Computed values

| Crystal | Space group | Case | Theory | Remark | Result |
|---|---|---|---|---|---|
| monoclinic ZrO2 (-111) slab, initially bare and then modified by exchanging O for 2 F (10.5 per nm²) | - | recoil ejection of ZrF from the surface, kick along the outward surface normal applied to ZrF as a unit, bridging ligands included, 3 Zr-O, 4 Zr-F and 1 F-Zr surface bonds, Zr 4.33 Å beneath the topmost atom, 1.33 nm² supercell, T = 0 K | r2SCAN+rVV10 on r2SCAN geometries | not checked against measurements | rigid separation energy of neutral ZrF from the surface (no atoms relaxed) 21.87 eV |
| Y–O bond cleavage by H3PO4 in the yttrium silicate cluster model Y(OH)2(H2O)-OSi(OH)3 in aqueous solution | - | extra explicit waters: 3, etchant: 1 M, path: new group binds to the metal first | LC-ωPBE-D3(BJ)/SMD//B3LYP-D4 | this method missed its lab check; includes the metal's uptake of water; the metal may hold too few waters; forms with a further bridge, which can be much lower, were left out | G_rel of the product complex (25 °C, reference: infinitely separated reactants) -124.8 kJ/mol |
| a Si vacancy near the interface of SiO2 on Si0.75Ge0.25(110) strained to Si | - | 2.9 Å into the Si0.75Ge0.25 from interface 1 | HISS | one site in one model; shallow levels aren't counted; includes a wider rearrangement of the stack; the carrier is trapped on other atoms nearby; its rebonding leaves an atom further out short of a bond | stable charge state at the VBM of Si0.75Ge0.25 1 e; lowest-energy charge state with the Fermi level at the Si0.75Ge0.25 CBM -2 e |
| amorphous Ga-Zn oxide (Ga:Zn = 1:1) | - | O atom (neighbours Ga at 1.87 Å (which has 5 O), Zn at 1.93 Å (4 O), Zn at 2.00 Å (3 O); 3.2 Å from the defect) at an O vacancy (charge 0; the missing O was bonded to 1 Ga and 3 Zn; nearest metals Zn at 1.6 Å, Zn at 1.6 Å, Zn at 1.9 Å, Ga at 2.2 Å and Ga at 3.2 Å) | r2SCAN with half a core hole | such values missed their lab check; a learned potential made the glass | O K-edge NEXAFS onset shift referenced to the same atom without the defect -0.53 eV; O K-edge absorption centroid shift relative to the same atom without the defect 0.08 eV |
| short-circuited TiN(111)/HfO2(001)/TiN(111) capacitor with a polar Pca2_1 film and Ti-terminated electrodes | - | 8 cation planes thick, rock-salt TiN strained to fit the film, abrupt single-domain model, polarization counted from cubic fluorite, with 1 O removed for each outermost cation at its top interface, polarized toward the top interface, at the interface that the polarization points toward | r2SCAN+rVV10 | not checked against measurements; the film reconstructed here | vertical distance between the outermost film cations and the electrode's surface plane 2.51 angstrom; Δz_buckling (first electrode layer) 0.15 angstrom; Bader charge per unit area of the electrode half nearer the interface 1.10 e/nm² |
| β-Si3N4(0001), bare and reconstructed | - | one impact of a neutral 25 eV N atom, normal impact, 0.1 Å off the highest Si site, straight-line path 0.10 Å from an Si 0.6 Å beneath the top and 1.66 Å from an N at the top, slab temperature 0 K | r2SCAN molecular dynamics | not checked against measurements; one trajectory, not a mean | substrate broken-bond count (final state) 0.00 |
| Hf0.5Zr0.5O2:Sr (Pca2₁, 3.12% cation-site substitution, 1.56% of O sites vacant for charge balance) | - | (001) film, -3% biaxial strain, Zr16Hf15SrO63 SQS cell, homogeneous polarization switching via Pbcm with O crossing the cation planes | HSE06 on r2SCAN+rVV10 geometries | not checked against measurements | ΔEsw (switching barrier) 130.9 meV per formula unit |
| a-In–Ga–Zn–O with cation ratio In:Ga:Zn = 3:1:1 | - | 12 non-hydroxyl O atoms (those within 4 Å of the defect) at interstitial H (charge +1; as a hydroxyl; nearest metals In at 2.6 Å, Ga at 2.7 Å, In at 2.7 Å, In at 2.9 Å and In at 3.0 Å) | r²SCAN | not checked against measurements; a learned potential made the glass; without the cell's charged background, about 0.2 eV higher per unit of positive charge | mean O 1s ΔBE (initial state, same atoms, defective minus defect-free) 0.22 eV |
| bare (010)-oriented β-Ga2O3 surface | - | C atom (in C4H10AlO; bonded to H, O and 2 C) of reacted AlMe2(OiPr) (split into C4H10AlO (on Ga and O) and CH3 (on Ga)), adsorbed at a surface density of 0.73 × 10¹⁴ per cm² | r2SCAN+rVV10 | the surface is metastable, as it has a lower form; other products may be lower | r(C-H) 1.10 angstrom; r(C-O) 1.45 angstrom; C–C bond length 1.51 angstrom; Δz above the uppermost heavy atom of the adsorbate-free surface 2.8 angstrom |
| theta-Al2O3 | C2/m | Mg on Al's site, charge +1, spin 1, on the Al site with 6 O at a mean 1.93 Å, about Cs symmetry, nucleus: O with 2 Al at 1.73 Å and 1 Mg at 1.94 Å, 2.82 Å from the atom with the most spin | PBEsol on HSE06 geometries | - | ¹⁷O A_iso -3.52 MHz; ¹⁷O anisotropic HFCC A_aniso (A∥ = A_iso + 2A_aniso) -6.16 MHz; ¹⁷O nuclear quadrupole coupling e²Qq/h 1.99 MHz; integrated spin magnetization in the atom's Voronoi volume 0.089 electrons |
| cubic Y2O3 | - | germanium substituting for yttrium paired with silicon substituting for yttrium, charge +1, spin 1/2, on the Y site with 6 O at a mean 2.28 Å and the Y site with 6 O at a mean 2.28 Å, about C1 symmetry, nucleus: Y with 6 O at 2.25 to 2.37 Å, 3.79 Å from the atom with the most spin | DD-PBE0 on HSE06 geometries | this charge is never the stable one | integrated spin magnetization in the atom's Voronoi volume 0.006 electrons |
| (10-10) slab in vacuum with 6 cation layers cleaved from bulk wurtzite ZnO (space group P6_3mc) | - | 1 Ca (on Zn) per 34 Å² 2×1 cell, clean faces, dopants in the first cation layer | one-shot HSE06 on r2SCAN+rVV10 orbitals and geometries | not checked against measurements; the k-mesh can miss a band edge | IE (dopant-side face) 4.97 eV; IE (face away from the dopants) 7.01 eV; E_vac − E_CBM at the surface near the dopants 2.48 eV; EA (far face) 4.52 eV; calculated band gap Eg (counting any surface states) 2.5 eV |
| the reaction SiH2Cl2* → SiH2Cl* + Cl* on Si-terminated C54-TiSi2(111) precovered with 3.7 N(CH3)2 per nm² | - | 1.36 nm² cell | harmonic transition-state theory on optB88-vdW//rev-vdW-DF2 | the same calculation in rev-vdW-DF2 missed its lab check on clean surfaces' barriers; the layer rearranges into a higher form than its reference, and a lower one may exist; any barrier to entering the layer is left out | log10 of the probability of reaction per impinging gas molecule at 300 °C, provided the layer does not block it -9.4 |
| bare hexagonal La2O3(0001) | - | ordered monolayer of the carboxylic acid C9H18O2 (R-COOH → RCOO* + H*, R = octyl, H* on a surface anion), 3.74 molecules per nm², 2 per cell | rev-vdW-DF2 | not checked against measurements; includes a rearrangement of the surface | grafting energy per molecule from the vapour onto the ungrafted surface (favourable when negative) -2.49 eV; monolayer formation energy per unit area from the uncoated surface and the gas (negative if favourable) -9.3 eV/nm² |
| interstitial H in amorphous In-W oxide (In:W = 5:1) | - | 165-atom sample no. 3 | r2SCAN + transition-state theory | a learned potential made the glass; the activation energy is too high, to judge by measurements on In-Ga-Zn oxides | activation energy for defect diffusion (charge +1, 100–400 °C) 1.13 eV; common logarithm of the pre-exponential diffusion constant D₀ in cm² s⁻¹, charge state +1, 100 to 400 °C -1.8 |
| the aqueous cleavage of the Mo-O bond of MoO2(OH)-OMoO2OH (a cluster model of MoO3) by HBr | - | 3 further explicit waters, etchant at 1 mol/L, its parts already together, a path on which the metal first binds the new group | ωB97M-V/C-PCM//B3LYP-D4 | this method missed its lab check; the change with temperature is unreliable; the vibrations don't confirm a saddle; the metal has fewer neighbors than in many solids, so may react far more easily than its film; the metal may hold too few waters; ωB97M-V's barriers on metals are below measured ones; forms with a further bridge, which can be much lower, were left out | log10 of the Eyring rate constant per bond (s⁻¹) at 80 °C and 1 M preassociated etchant 5.5 |